With LDA, we obtain for rutile TiO2 with 1 Ti replaced by Er and 1 O by F in a supercell of 8 formula units (lowest-energy arrangement identified, zero stress, space group Cm (No. 8), axes of the ideal rutile cell with a ≤ b) (remark: not checked against measurements; the cell is polar, so this may be a frozen ferroelectric's response; undoped rutile TiO2 comes out much too soft; includes local shifts around the defects) a P_ionic from formal oxidation states of 1.1 μC/cm2.
Calculations on rutile-phase TiO2 containing 1 Mg in place of Ti and 1 vacant O site per 8 formula units (lowest-energy arrangement considered, (101) film with in-plane lattice parameters fixed to those of RuO2, SG P1, axes as in ideal rutile) with PBEsol (remark: not checked against measurements; for one orientation of the dopants; the cell is polar, so this may be a frozen ferroelectric's response; undoped rutile TiO2 comes out much too soft; includes local shifts around the defects) yield a P_ionic from formal oxidation states of 15.4 μC/cm2.
Calculations on anatase-phase TiO2 with 1 Ti replaced by P and 1 O replaced by N in a cell of 8 formula units (lowest-energy configuration found, zero stress, space group P1, axes of the ideal anatase cell with a ≤ b) with r²SCAN+rVV10 (remark: not checked against measurements; the cell is polar, so this may be a frozen ferroelectric's response; includes local shifts around the defects) yield a P_ionic from formal oxidation states of 20.1 μC/cm2.
With LDA, we obtain for perovskite (SrTiO3)_4 containing 1 substitutional Ba at Sr positions ((001) film clamped to the lattice of LaNiO3, space group Cmm2, pseudocubic axes a ≤ b) (remark: not checked against measurements; for one orientation of the dopants; the cell is polar, so this may be a frozen ferroelectric's response; omits the quantum motion that keeps real SrTiO3 non-polar; includes local shifts around the defects) a P_ionic from formal oxidation states of 22.8 μC/cm2.
With LDA, we obtain for perovskite (SrTiO3)_4 containing 1 substitutional Hf at Ti positions (stress-free, space group P1, pseudocubic axes a ≤ b ≤ c) (remark: not checked against measurements; the cell is polar, so this may be a frozen ferroelectric's response; its symmetry isn't settled; omits the quantum motion that keeps real SrTiO3 non-polar; includes local shifts around the defects) a P_ionic from formal oxidation states of 8.4 μC/cm2.
Calculations on rutile TiO2 with 1 Ti replaced by Gd and 1 by Ta in a supercell of 8 formula units (most stable configuration found, cell and ions fully relaxed, P1 symmetry, ideal rutile axes (a ≤ b)) with r²SCAN+rVV10 (remark: not checked against measurements; the cell is polar, so this may be a frozen ferroelectric's response; undoped rutile TiO2 comes out much too soft; includes local shifts around the defects) yield a P_ionic from formal oxidation states of 5.0 μC/cm2.
Calculations on SrTiO3 in its perovskite form ((110) film at +2% biaxial strain, space group Cc, pseudocubic axes a ≤ b) with r²SCAN+rVV10 (remark: not checked against measurements; the cell is polar, so this may be a frozen ferroelectric's response; omits the quantum motion that keeps real SrTiO3 non-polar) yield a P_ionic from formal oxidation states of 21.2 μC/cm2.
Calculations on a perovskite (SrTiO3)_8 cell with Y occupying 1 and Nb occupying 1 of the Ti positions (lowest-energy config. found, stress = 0, SG P1, pseudocubic a ≤ b ≤ c) with LDA (remark: not checked against measurements; the cell is polar, so this may be a frozen ferroelectric's response; omits the quantum motion that keeps real SrTiO3 non-polar; includes local shifts around the defects) yield a P_ionic from formal oxidation states of 21.5 μC/cm2.
Calculations on SrTiO3 in its perovskite form ((111) film clamped to the lattice of SrRuO3, space group R3c, pseudocubic axes a ≤ b ≤ c) with PBEsol (remark: not checked against measurements; functionals disagree on whether it's polar; the cell is polar, so this may be a frozen ferroelectric's response; omits the quantum motion that keeps real SrTiO3 non-polar) yield a P_ionic from formal oxidation states of 14.0 μC/cm2.
Calculations on rutile-phase TiO2 containing 2 Al in place of Ti and 1 vacant O site per 12 formula units (most stable configuration found, fully relaxed, Pm symmetry, ideal rutile axes, a ≤ b) with r²SCAN+rVV10 (remark: not checked against measurements; the cell is polar, so this may be a frozen ferroelectric's response; undoped rutile TiO2 comes out much too soft; includes local shifts around the defects) yield a P_ionic from formal oxidation states of 6.1 μC/cm2.
Calculations on CaTiO3 in its perovskite form ((001) film clamped to the lattice of SrRuO3, space group Pmn21, pseudocubic axes a ≤ b) with r²SCAN+rVV10 (remark: not checked against measurements; the cell is polar, so this may be a frozen ferroelectric's response) yield a P_ionic from formal oxidation states of 22.9 μC/cm2.
Calculations on perovskite SrTiO3 with 1 Zr for Ti in 4 formula units (stress-free, space group P1, pseudocubic axes a ≤ b ≤ c) with r²SCAN+rVV10 (remark: not checked against measurements; the cell is polar, so this may be a frozen ferroelectric's response; its symmetry isn't settled; omits the quantum motion that keeps real SrTiO3 non-polar; includes local shifts around the defects) yield a P_ionic from formal oxidation states of 11.4 μC/cm2.
With LDA, we obtain for CaTiO3 in its perovskite form ((001) film at +3% biaxial strain, space group Pmn21, pseudocubic axes a ≤ b) (remark: not checked against measurements; the cell is polar, so this may be a frozen ferroelectric's response) a P_ionic from formal oxidation states of 22.2 μC/cm2.
Calculations on a (111) superlattice of perovskite SrTiO3 and CaHfO3 (2 and 2 cation planes in turn, stress-free, space group R3, pseudocubic axes a ≤ b ≤ c) with r²SCAN+rVV10 (remark: not checked against measurements; the cell is polar, so this may be a frozen ferroelectric's response; omits the quantum motion that keeps real SrTiO3 non-polar) yield a P_ionic from formal oxidation states of 26.7 μC/cm2.
Calculations on anatase TiO2 with 1 Mg for Ti and 1 O vacancy in 16 formula units (lowest arrangement found, stress-free, space group Pm, the ideal anatase cell's axes a ≤ b) with LDA (remark: not checked against measurements; the cell is polar, so this may be a frozen ferroelectric's response; includes local shifts around the defects) yield a P_ionic from formal oxidation states of 1.4 μC/cm2.
Calculations on Ta/N co-doped CaTiO3 perovskite (1 Ta replacing Ti and 1 N replacing O per 8 f.u.) (lowest-energy config. found, stress = 0, SG P1, pseudocubic a ≤ b ≤ c) with LDA (remark: not checked against measurements; functionals disagree on how polar it is; the cell is polar, so this may be a frozen ferroelectric's response; includes local shifts around the defects) yield a P_ionic from formal oxidation states of 2.2 μC/cm2.